Crystal, System, Functional, Remark, Result
interstitial O in amorphous In-Ga-Zn oxide (In:Ga:Zn = 2:3:1), "at a site where it rests at charge 0 as a peroxide ion, with O bonded to Ga at 1.91 Å, In at 2.13 Å, and O bonded to Zn at 2.05 Å, In at 2.25 Å, In at 2.62 Å", DD-PBE0, "a learned potential made the glass; not checked against measurements, and a related check on crystals missed; a single hole may be bound too weakly; one site in one model", (0/1-) CTL below the CBM 1.14 eV; (1-/2-) CTL below the CBM 1.80 eV; (0/1-) CTL above the VBM 2.41 eV; (1-/2-) CTL above the VBM 1.74 eV
oxygen interstitial (O_i) in a-In-Ga-Zn-O with In:Ga:Zn = 1:3:6, "at a site where it rests at charge 0 as a peroxide ion, with O bonded to Ga at 1.93 Å, Ga at 1.95 Å, and O bonded to Zn at 1.97 Å, Zn at 2.05 Å", HISS, "a learned potential made the glass; not checked against measurements, and a related check on crystals missed; one site in one model", (0/2-) CTL below the CBM 1.66 eV; (0/2-) CTL above the VBM 2.11 eV
F on O's site in amorphous In-Zn oxide (In:Zn = 1:1), "at an O site originally bonded to Zn at 1.86 Å, Zn at 1.88 Å, In at 2.07 Å", HSE06 (relaxed in HSE06), a learned potential made the glass; not checked against measurements; one site in one model, (1+/1-) CTL below the CBM -0.58 eV
interstitial O in amorphous Ga-Zn oxide (Ga:Zn = 1:5), "at a site where it rests at charge 0 as a peroxide ion, with O bonded to Ga at 1.94 Å, Zn at 2.05 Å, Zn at 2.23 Å, and O bonded to Zn at 1.97 Å, Zn at 2.14 Å", DD-PBE0, "a learned potential made the glass; not checked against measurements, and a related check on crystals missed; a single hole may be bound too weakly; one site in one model; a lower form of another sort isn't counted", (0/1-) CTL below the CBM 1.25 eV; (1-/2-) CTL below the CBM 1.87 eV; (0/1-) CTL above the VBM 2.34 eV; (1-/2-) CTL above the VBM 1.72 eV
nitrogen substituting for oxygen in amorphous InGaZnO4 with a low density of 5.24 g/cm³, "O site with Ga–O = 1.82 Å, Zn–O = 1.90 Å and In–O = 2.11 Å before defect formation", HSE06, "a learned potential made the glass; not checked against measurements, and a related check on crystals missed; a single hole may be bound too weakly; one site in one model", (1+/0) CTL below the CBM 1.56 eV; (1+/0) CTL above the VBM 1.10 eV
"nitrogen incorporated in place of oxygen in an amorphous oxide of In, Ga and Zn in the atomic ratio 3:1:1", "on a threefold-coordinated O site with In neighbors at 2.06, 2.06 and 2.17 Å in the pristine host", HISS, "a learned potential made the glass; not checked against measurements, and a related check on crystals missed; one site in one model", (1+/1-) CTL below the CBM 0.94 eV; (1+/1-) CTL above the VBM 2.18 eV
interstitial O in amorphous In-Ga oxide (In:Ga = 1:1), "at a site where it rests at charge 0 as a peroxide ion, with O bonded to Ga at 1.97 Å, In at 2.23 Å, In at 2.53 Å, and O bonded to Ga at 1.85 Å, In at 2.34 Å", HSE06 (relaxed in HSE06), "a learned potential made the glass; not checked against measurements, and a related check on crystals missed; the RPA puts such levels lower in energy; one site in one model", (0/2-) CTL below the CBM 1.16 eV
intact O2 molecule in the interstitial space of amorphous In–Ga–Zn oxide (In/Ga/Zn = 5/1/6), "cavity-adjacent position occupied in the 0 charge state by spin-triplet O2, both O atoms uncoordinated by metal", HISS, "a learned potential made the glass; not checked against measurements, and a related check on crystals missed; one site in one model", (0/2-) CTL below the CBM 0.66 eV; (0/1-) CTL below the CBM 1.22 eV; (1-/2-) CTL below the CBM 0.09 eV
interstitially incorporated O2 molecule in amorphous indium-gallium oxide (In:Ga molar ratio of 3:1), "void-adjacent site, q = 0 geometry: triplet O2, d(O–In) = 2.64 Å, no metal bond on the second O", HISS, "a learned potential made the glass; not checked against measurements, and a related check on crystals missed; one site in one model", (0/2-) CTL below the CBM 0.79 eV; (0/1-) CTL below the CBM 1.03 eV; (1-/2-) CTL below the CBM 0.56 eV
interstitial O in amorphous In-Ga oxide (In:Ga = 2:1), "at a site where it rests at charge 0 as a peroxide ion, with O bonded to Ga at 2.14 Å, In at 2.24 Å, In at 2.44 Å, and O bonded to Ga at 2.05 Å, In at 2.23 Å, In at 2.40 Å, In at 2.63 Å", DD-PBE0, "a learned potential made the glass; not checked against measurements, and a related check on crystals missed; a single hole may be bound too weakly; one site in one model", (0/1-) CTL below the CBM 1.26 eV; (1-/2-) CTL below the CBM 1.84 eV; (0/1-) CTL above the VBM 2.04 eV; (1-/2-) CTL above the VBM 1.45 eV
"oxygen vacancy in amorphous mixed In–Zn oxide, metal ratio In:Zn = 1:2", "number of atoms: 156, sample index: 4", HISS, a learned potential made the glass; not checked against measurements, "energy of the conduction band minimum relative to the (+2/0) transition level, between each charge state's most favourable site -0.29 eV"
N dopant at the O site of amorphous In-Zn-O with cation ratio In:Zn = 1:3, "O site, d(O–Zn) = 1.97, 1.99, 2.06 Å and d(O–In) = 2.22 Å in the defect-free cell", HSE06, "a learned potential made the glass; not checked against measurements, and a related check on crystals missed; a single hole may be bound too weakly; one site in one model", (1+/0) CTL below the CBM 0.63 eV; (0/1-) CTL below the CBM 0.87 eV; (1+/0) CTL above the VBM 1.51 eV; (0/1-) CTL above the VBM 1.27 eV
oxygen interstitial (O_i) in a-In-Ga-Zn-O with In:Ga:Zn = 1:4:1, "O_a–O_b peroxo species when q = 0, r(O_a–Ga) = 1.90 Å, r(O_a–Zn) = 2.00 Å, r(O_b–Ga) = 2.00, 2.18 Å", DD-PBE0, "a learned potential made the glass; not checked against measurements, and a related check on crystals missed; one site in one model", (0/2-) CTL below the CBM 2.26 eV; (0/2-) CTL above the VBM 1.88 eV
self-trapped holes (a peroxide at charge +2) in amorphous In-Ga-Zn oxide (In:Ga:Zn = 2:1:3), mean over sites at the top of the valence band, HSE06, "a learned potential made the glass; not checked against measurements, and a related check on crystals missed", (2+/0) CTL below the CBM 1.43 eV; (2+/0) CTL above the VBM 0.78 eV
F occupying the oxygen site in a-Ga2O3, "on a threefold-coordinated O site with Ga neighbors at 1.86, 1.86 and 1.89 Å in the pristine host", HSE06 (relaxed in HSE06), a learned potential made the glass; not checked against measurements; one site in one model; may include the glass's own relaxation, (1+/1-) CTL below the CBM 0.07 eV
interstitial O in amorphous Ga-Zn oxide (Ga:Zn = 1:2), "at a site where it rests at charge 0 as a peroxide ion, with O bonded to Ga at 1.89 Å, Zn at 1.98 Å, and O bonded to Zn at 1.96 Å, Zn at 1.98 Å", HSE06 (relaxed in HSE06), "a learned potential made the glass; not checked against measurements, and a related check on crystals missed; one site in one model", (0/1-) CTL below the CBM 1.19 eV; (1-/2-) CTL below the CBM 1.49 eV; (0/2-) CTL above the VBM 1.61 eV; (0/1-) CTL above the VBM 1.75 eV; (1-/2-) CTL above the VBM 1.46 eV
oxygen interstitial (O_i) in a-In-Ga-Zn-O with In:Ga:Zn = 10:1:1, "where, in charge state 0, a peroxide bond joins an O lying 2.23 and 2.25 Å from two In atoms to an O lying 1.97 Å from Zn and 2.26 and 2.41 Å from two In atoms", DD-PBE0, "a learned potential made the glass; not checked against measurements, and a related check on crystals missed; a single hole may be bound too weakly; one site in one model", (0/1-) CTL below the CBM 0.45 eV; (1-/2-) CTL below the CBM 0.91 eV; (0/1-) CTL above the VBM 2.31 eV; (1-/2-) CTL above the VBM 1.85 eV
oxygen interstitial (O_i) in a-In-Ga-Zn-O with In:Ga:Zn = 1:3:2, "at a site where it rests at charge 0 as a peroxide ion, with O bonded to Ga at 1.88 Å, Zn at 2.08 Å, and O bonded to Ga at 1.84 Å", HSE06, "a learned potential made the glass; not checked against measurements, and a related check on crystals missed; the RPA puts such levels lower in energy; one site in one model", (0/2-) CTL below the CBM 1.31 eV
substitutional CH3 on the N site in a freestanding h-BN monolayer, -, r2SCAN+rVV10, one charge is never the lowest in HSE06 (negative U); the conduction band edge is a weakly bound state; such values missed their lab check, (1-/2-) CTL below the CBM 0.45 eV
"chlorine incorporated in place of oxygen in an amorphous oxide of In, Ga and Zn in the atomic ratio 3:2:1", "O site coordinated by one Ga (1.88 Å), one Zn (1.98 Å) and two In (2.36, 2.58 Å) in the pristine host", HSE06, a learned potential made the glass; not checked against measurements; one site in one model; includes a lasting rearrangement of the glass, (1+/1-) CTL below the CBM -0.81 eV
N dopant at the O site of amorphous In-Zn-O with cation ratio In:Zn = 1:5, "O site, d(O–Zn) = 1.96, 1.98, 2.00 Å and d(O–In) = 2.23 Å in the defect-free cell", r2SCAN, "a learned potential made the glass; not checked against measurements, and a related check on crystals missed; a single hole may be bound too weakly; one site in one model; the holes would rather be in the valence band", (1+/0) CTL below the CBM 0.87 eV; (1+/0) CTL above the VBM -0.01 eV
O_i in a-In-Ga-O (In:Ga = 1:5), "at a site where it relaxes in charge state 0 to a peroxide ion, with O–Ga bonds of 1.99 and 2.07 Å on one O and 1.88 and 2.34 Å on the other", r2SCAN, "a learned potential made the glass; not checked against measurements, and a related check on crystals missed; a single hole may be bound too weakly; one site in one model; a lower form of another sort isn't counted", (0/1-) CTL below the CBM 1.67 eV; (1-/2-) CTL below the CBM 1.83 eV; (0/1-) CTL above the VBM 0.34 eV; (1-/2-) CTL above the VBM 0.19 eV
hydrogen interstitial (H_i) in a-In-Ga-Zn-O with In:Ga:Zn = 1:1:2, "number of atoms: 162, sample index: 8", r2SCAN, a learned potential made the glass; not checked against measurements; the RPA puts such levels lower in energy; the trap may ionise in a larger cell, "energy of the conduction band minimum relative to the (+1/-1) transition level, between each charge state's most favourable site -0.50 eV"
"V_O defect in amorphous In-Ga-Zn oxide, In/Ga/Zn = 2/1/1", "average of 4 sites, O surrounded by 1 In + 2 Ga", HSE06, "a learned potential made the glass; not checked against measurements; the RPA puts such levels lower in energy; some of its traps are shallow in r2SCAN, and may ionise in a larger cell", "(2+/0) CTL below the CBM -0.34 eV; +2/0 defect level depth below the conduction band edge (positive = below EC), after any hop to a lower-energy site in each charge state -0.38 eV; (+2/0) level depth below EC, both charge states fixed at one site -0.12 eV"